We ran r2SCAN-D4/SMD//B3LYP-D4 with no outer waters on the aqueous conversion of [CrCl(H2O)4]⁺ (square pyramidal, quintet) to [CrCl(H2O)5]⁺ (octahedral, quintet) (balanced by liquid water) (remark: not checked against measurements) and found that its standard Gibbs energy change at 25 °C is 5.5 kJ/mol.